Computed values

According to DFT-PBEsol, MgGeN2 in R-3m has a me* of 0.39 m0. According to HISS, monoclinic Ag3AsS2Te2 in C2, #5 has a me* of 0.17 m0. At the OFR2 level, rhombohedral Al4As7Ga3 in R3m, #160 shows a me* of 0.08 m0. At the GFN1-xTB (tight binding) level, tetragonal Ag2HgI4 (silver tetraiodomercurate) in P-42m, #111 shows a me* of 0.34 m0. At the DFT-PBEsol level, orthorhombic Ca2GeO4 (calcium orthogermanate) in Fddd, #70 shows a me* of 0.42 m0. According to r2SCAN+D3(BJ)-ATM, rhombohedral Mg3S3Se2Zn2 in R3m, #160 has a me* of 0.19 m0. According to optB86b-vdW, rhombohedral HfPt2S6 in R-3, #148 has a me* of 0.81 m0. According to DFT-PBEsol, tetragonal MgSe3Zn2 in I-4m2, #119 has a me* of 0.12 m0. At the r2SCAN+D3(BJ) level, orthorhombic B4ClF3Se4 in Amm2, #38 (remark: doubtful) shows a me* of 0.72 m0. According to HISS, tetragonal As6Ga7P in I-4m2, #119 has a me* of 0.09 m0. According to BLYP, orthorhombic AsGaOZn in Pca2_1, #29 has a me* of 0.06 m0. According to DFT-r2SCAN, tetragonal MgPbSSe in P-4m2, #115 has a me* of 0.48 m0. At the DFT-r2SCAN level, Sc3InYN5 in Imm2 shows a me* of 0.34 m0. According to DFT-r2SCAN, CaGaAsO in P63mc has a me* of 0.29 m0. At the DFT-HSE06 level, anti-Ruddlesden-Popper OSb2Sr4 in I4/mmm, #139 shows a me* of 0.23 m0. According to DFT (LDA), trigonal AlN2Y in P3m1, #156 has a me* of 0.25 m0. According to DFT-r2SCAN, monoclinic I3Mg3P in Pm, #6 has a me* of 0.25 m0. At the DFT-r2SCAN level, hexagonal BaIn2P2 in P6_3/mmc, #194 shows a me* of 0.09 m0. According to r2SCAN+rVV10, rhombohedral O6SiSn2Ti in R3, #146 (remark: doubtful) has a me* of 1.72 m0. According to rev-vdW-DF2, rhombohedral ordered Mg0.2Cd0.8S in R3m, #160 has a me* of 0.14 m0. At the DFT-r2SCAN level, rhombohedral BN4PSi in R3, #146 shows a me* of 1.56 m0. At the MS-B86bl level, monoclinic ordered InSe0.5S0.5 in P2/m, #10 shows a me* of 0.14 m0. According to DFT-HSE06, SrNa2SiTe4 in I-42m has a me* of 0.37 m0. According to TM, Rb2KNbO4 in I-42m has a me* of 0.62 m0.